Calculated properties

cadmium titanate (space group R3c), (101̄4) facet; r2SCAN meta-GGA (remark: may be polar); γ_surf 1.28 J/m²
Ti3Ge (space group Cmcm), (110) surface; r2SCAN meta-GGA; γ_surf 1.68 J/m²
indium hafnium oxide In₈Hf₂O₁₅ (space group C2/c), (001) facet; r2SCAN meta-GGA (remark: perhaps lowered by a distortion); γ_surf 0.55 J/m²
Fe-Rh compound Fe₃Rh (space group Fm3̄m), (210) facet; r2SCAN meta-GGA; γ_surf 2.55 J/m²
BaAg2SiTe4 (space group I-42m), (101) surface; r2SCAN+rVV10 (remark: perhaps lowered by a distortion); γ_surf 0.47 J/m²
tungsten rhenium carbide W₂ReC₃ (space group P6̄2c), (112̄2) facet; DFT (PBEsol); γ_surf 4.03 J/m²
PdF2 (space group Pa-3), (110) surface; r2SCAN meta-GGA; γ_surf 0.85 J/m²
Cu3Ta7O19 (space group C2), (100) surface; r2SCAN+U; γ_surf 0.72 J/m²
Ca₆SiBi₂ (space group P2₁/c), (011) facet; r2SCAN meta-GGA; γ_surf 0.52 J/m²
hafnium tantalum phosphide HfTaP₂ (space group Imm2), (103) facet; r2SCAN meta-GGA; γ_surf 1.94 J/m²
(NH₄)₄NbW₃O₁₂ (space group I4̄m2), (110) facet; r2SCAN meta-GGA; γ_surf 0.73 J/m²
rubidium tin sulfide Rb₂Sn₂S₃ (space group I2₁3), (100) facet; r2SCAN+rVV10 (remark: perhaps lowered by a distortion); γ_surf 0.40 J/m²
Ba₂NiTeO₆ (space group Fm3̄m), (221) facet; r2SCAN+U; γ_surf 1.10 J/m²
yttrium tungsten boride YWB₄ (space group Pbam), (211) facet; r2SCAN+rVV10; γ_surf 2.75 J/m²
thallium silver scandium telluride TlAgSc₂Te₄ (space group Cmcm), (010) facet; r2SCAN meta-GGA; γ_surf 0.18 J/m²
sulvanite (Cu₃VS₄), (100) facet; r2SCAN+rVV10 (remark: may be polar); γ_surf 0.87 J/m²
(BF₃)(CF₄)₂(SeF₄) (space group P1), (011̄) facet; r2SCAN+D4; γ_surf 0.05 J/m²
aluminum niobium oxide AlNbO₃ (space group Pmn2₁), (011) facet; r2SCAN meta-GGA (remark: may be polar); γ_surf 1.82 J/m²
DyTaN2 (space group Pnma), (102) surface; r2SCAN meta-GGA; γ_surf 2.17 J/m²
calcium manganese aluminum fluoride CaMnAlF₇ (space group P2/m), (101) facet; DFT (PBEsol); γ_surf 0.48 J/m²
Nb5V4O12 (space group Pmn21), (001) surface; r2SCAN+U; γ_surf 1.47 J/m²
K2Al4GeSiAs2 (space group P3m1), (0001) surface; r2SCAN+rVV10 (remark: may be polar); γ_surf 0.59 J/m²
Pb3MoO6 (space group P-1), (001) surface; r2SCAN meta-GGA; γ_surf 0.26 J/m²
indium aluminum antimonide InAl₂Sb₃ (space group P4̄m2), (100) facet; r2SCAN+rVV10; γ_surf 0.68 J/m²
indium aluminum arsenide InAlAs₂ (space group R3m), (112̄0) facet; r2SCAN+rVV10; γ_surf 0.77 J/m²
thallium(I) orthovanadate (space group I4̄3m), (211) facet; r2SCAN meta-GGA (remark: perhaps lowered by a distortion); γ_surf 0.14 J/m²
Tl2NiMnO6 (space group R3), (11-20) surface; r2SCAN+U; γ_surf 1.17 J/m²
manganese iron arsenide Mn₅FeAs₄ (space group C2/m), (201̄) facet; r2SCAN meta-GGA; γ_surf 0.77 J/m²
W-Mo compound W₃Mo (space group Fm3̄m), (331) facet; r2SCAN meta-GGA; γ_surf 3.63 J/m²
La₂Si₂As₂P₃H (space group P2₁), (100) facet; r2SCAN meta-GGA; γ_surf 0.68 J/m²
gallium aluminum arsenide GaAl₃As₄ (space group I4̄2m), (102) facet; r2SCAN meta-GGA; γ_surf 0.82 J/m²
Fe-Ir compound FeIr₅ (space group Cmmm), (151) facet; r2SCAN meta-GGA; γ_surf 2.74 J/m²